DFT results

formula & space group & system & theory & remark & result \\
\hline
monoclinic HfO$_2$ & - & point defect $\mathrm{Cr_{Hf}}$, energetically preferred configuration in each charge state & r2SCAN & the supercell may bias an open shell's anisotropy; not checked against measurements & formation energy sensitivity to equibiaxial tensile strain in the (001) plane for the defect with charge 0, ∂E$_{form}$/∂ε 172 meV/%; dE_f/dε (uniaxial stress ∥ [100], tensile ε > 0, q = 0) 27 meV/% \\
β-Si$_3$N$_4$ & P6$_3$/m, #176 & point defect $\mathrm{Pt_{i}}$, energetically preferred configuration in each charge state & DD-r2SCAN & the supercell may bias an open shell's anisotropy; not checked against measurements & dE_f/dε_∥ ((001) biaxial strain, tension positive, charge state +1, E$_F$ = E$_{VBM}$) -129 meV/%; dE_f/dε for uniaxial stress ∥ [100] (ε > 0 in tension, q = +1, E$_F$ = E$_{VBM}$, min. over orientations) -114 meV/%; max ∂E$_{form}$/∂ε for [100] uniaxial stress, tension positive, maximum taken over orientations, charge state q = +1, ε$_F$ = VBM 47 meV/% \\
monoclinic Ga$_{2}$O$_{3}$ & - & Tc atom occupying a Ga lattice site, energetically preferred configuration in each charge state & DD-r2SCAN & the supercell may bias an open shell's anisotropy; not checked against measurements & dE_f/dε_∥ ((001) biaxial strain, tension positive, charge state +2, E$_F$ = E$_{VBM}$) -28 meV/%; slope of defect formation energy vs. tensile strain, uniaxial stress along [100], charge +2, Fermi level at the valence band edge 17 meV/% \\
monoclinic ZrO$_2$ & P2$_1$/c, #14 & point defect $\mathrm{Ta_{Zr}}$, energetically preferred configuration in each charge state & DD-r2SCAN & the supercell may bias an open shell's anisotropy; not checked against measurements & formation energy sensitivity to equibiaxial tensile strain in the (001) plane for the defect with charge 0, ∂E$_{form}$/∂ε 59 meV/%; dE_f/dε (uniaxial stress ∥ [100], tensile ε > 0, q = 0) 9 meV/% \\
alpha-Al2O3 & R-3c & vacancy of O next to a vacancy of O, in its lowest form at each charge & DD-r2SCAN & the supercell may bias an open shell's anisotropy; not checked against measurements & dE_f/dε_∥ ((001) biaxial strain, tension positive, charge state +1, E$_F$ = E$_{VBM}$) 97 meV/%; dE_f/dε for uniaxial stress ∥ [100] (ε > 0 in tension, q = +1, E$_F$ = E$_{VBM}$, min. over orientations) 24 meV/%; max ∂E$_{form}$/∂ε for [100] uniaxial stress, tension positive, maximum taken over orientations, charge state q = +1, ε$_F$ = VBM 54 meV/% \\
α-quartz SiO$_2$ & - & ($\mathrm{V_{O}}$ + $\mathrm{F_{O}}$) complex, energetically preferred configuration in each charge state & HSE06 & the supercell may bias an open shell's anisotropy; not checked against measurements & formation energy sensitivity to equibiaxial tensile strain in the (001) plane for the defect with charge 0, ∂E$_{form}$/∂ε 4 meV/%; strain sensitivity of the defect formation energy under [100] uniaxial tensile stress, signed minimum over orientations (q = 0) -18 meV/%; strain derivative of the defect formation energy for uniaxial stress along [100] (tensile strain positive), charge state 0, maximum over defect orientations 39 meV/% \\
bixbyite In$_2$O$_3$ & - & point defect $\mathrm{Co_{In}}$, energetically preferred configuration in each charge state & r2SCAN & the supercell may bias an open shell's anisotropy; not checked against measurements & dE_f/dε_∥ ((001) biaxial strain, tension positive, charge state +1, E$_F$ = E$_{VBM}$) 125 meV/%; dE_f/dε for uniaxial stress ∥ [110] (ε > 0 in tension, q = +1, E$_F$ = E$_{VBM}$, min. over orientations) 29 meV/%; max ∂E$_{form}$/∂ε for [110] uniaxial stress, tension positive, maximum taken over orientations, charge state q = +1, ε$_F$ = VBM 55 meV/% \\
hexagonal La$_2$O$_3$ & - & ($\mathrm{V_{La}}$ + $\mathrm{Ge_{La}}$) complex, energetically preferred configuration in each charge state & HSE06 & not checked against measurements & dE_f/dε_∥ ((001) biaxial strain, tension positive, charge state -2, E$_F$ = E$_{VBM}$) 128 meV/%; dE_f/dε for uniaxial stress ∥ [100] (ε > 0 in tension, q = -2, E$_F$ = E$_{VBM}$, min. over orientations) 6 meV/%; max ∂E$_{form}$/∂ε for [100] uniaxial stress, tension positive, maximum taken over orientations, charge state q = -2, ε$_F$ = VBM 29 meV/% \\
cubic MgO & Fm-3m, #225 & point defect $\mathrm{V_{Mg}}$, energetically preferred configuration in each charge state & HSE06 & the supercell may bias an open shell's anisotropy; not checked against measurements & minimum dE_f/dε over defect orientations for biaxial tensile strain in the (001) plane, q = -1, E$_F$ at the VBM -60 meV/%; (dE_f/dε_∥)_max over orientations, (001) biaxial strain, tension positive, q = -1, E$_F$ = E$_{VBM}$ -32 meV/%; dE_f/dε for uniaxial stress ∥ [110] (ε > 0 in tension, q = -1, E$_F$ = E$_{VBM}$, min. over orientations) -28 meV/%; max ∂E$_{form}$/∂ε for [110] uniaxial stress, tension positive, maximum taken over orientations, charge state q = -1, ε$_F$ = VBM -15 meV/% \\
rutile SnO$_2$ & P4$_2$/mnm, #136 & point defect $\mathrm{Cu_{Sn}}$, energetically preferred configuration in each charge state & HSEsol & the supercell may bias an open shell's anisotropy; not checked against measurements & dE_f/dε_∥ ((001) biaxial strain, tension positive, charge state -1, E$_F$ = E$_{VBM}$) 56 meV/%; slope of defect formation energy vs. tensile strain, uniaxial stress along [100], charge -1, Fermi level at the valence band edge 11 meV/% \\
Si2N2O & Cmc21 & Al on Si's site, in its lowest form at each charge & HSEsol & the supercell may bias an open shell's anisotropy; not checked against measurements & formation energy sensitivity to equibiaxial tensile strain in the (001) plane for the defect with charge 0, ∂E$_{form}$/∂ε -85 meV/%; dE_f/dε (uniaxial stress ∥ [100], tensile ε > 0, q = 0) -47 meV/% \\
cubic Y2O3 & Ia-3 & Si on Y's site next to a vacancy of O, in its lowest form at each charge & DD-r2SCAN & the supercell may bias an open shell's anisotropy; not checked against measurements & minimum dE_f/dε over defect orientations for biaxial tensile strain in the (001) plane, q = +2, E$_F$ at the VBM 104 meV/%; (dE_f/dε_∥)_max over orientations, (001) biaxial strain, tension positive, q = +2, E$_F$ = E$_{VBM}$ 148 meV/%; dE_f/dε for uniaxial stress ∥ [110] (ε > 0 in tension, q = +2, E$_F$ = E$_{VBM}$, min. over orientations) 22 meV/%; max ∂E$_{form}$/∂ε for [110] uniaxial stress, tension positive, maximum taken over orientations, charge state q = +2, ε$_F$ = VBM 83 meV/% \\
monoclinic InGaZnO$_4$ & P2/m, #10 & point defect $\mathrm{O_{i}}$, no cation disorder, lowest-energy defect geometry at each charge & r2SCAN & the supercell may bias an open shell's anisotropy; not checked against measurements & dE_f/dε_∥ ((001) biaxial strain, tension positive, charge state +1, E$_F$ = E$_{VBM}$) 67 meV/%; slope of defect formation energy vs. tensile strain, uniaxial stress along [100], charge +1, Fermi level at the valence band edge -5 meV/% \\
monoclinic HfZrO$_4$ & Pc, #7 & ($\mathrm{W_{Hf}}$ + $\mathrm{F_{O}}$) complex, ordered alloy, ground-state structure in each charge state & DD-r2SCAN & the supercell may bias an open shell's anisotropy; not checked against measurements & formation energy sensitivity to equibiaxial tensile strain in the (001) plane for the defect with charge 0, ∂E$_{form}$/∂ε -37 meV/%; dE_f/dε (uniaxial stress ∥ [100], tensile ε > 0, q = 0) -24 meV/% \\
anatase TiO$_2$ & - & point defect $\mathrm{V_{Ti}}$, energetically preferred configuration in each charge state & DD-r2SCAN & a doubtful state; the supercell may bias an open shell's anisotropy; not checked against measurements & formation energy sensitivity to equibiaxial tensile strain in the (001) plane for the defect with charge 0, ∂E$_{form}$/∂ε -28 meV/%; strain sensitivity of the defect formation energy under [100] uniaxial tensile stress, signed minimum over orientations (q = 0) -19 meV/%; strain derivative of the defect formation energy for uniaxial stress along [100] (tensile strain positive), charge state 0, maximum over defect orientations -4 meV/% \\